{"formula": "ScHfAl4", "sg": "F-43m", "xc": "hybrid DFT (HSE06)", "theoretical band gap [eV]": 0.00}
{"formula": "SnHgCu₂Se₂S₂", "sg": "#42", "case": "(001)-plane biaxial strain: -0.8%", "xc": "hybrid DFT (HSE06)", "theoretical band gap [eV]": 0.57}